First-principles data

Task: estimate the r²SCAN result for RbCu3SSe [No. 156] (in the CsCu3SSe lattice).
Answer: static k value 7

Q: What does Stillinger-Weber (force field) give for CdZn2SeTe2 [No. 119]?
A: The elastic constant C44 is 30.94 GPa, the Poisson's ratio (Voigt–Reuss–Hill average) is 0.313, the speed of sound (longitudinal, polycrystalline) is 3.928 km s⁻¹, the transverse sound velocity vt of the polycrystalline aggregate is 2.049 km s⁻¹ and the θD from the mean sound velocity is 224.4 K.